First-principles data

Rb2Ca2Si3O9 (Pc); DFT (r2SCAN); volume 16.2 Å3/atom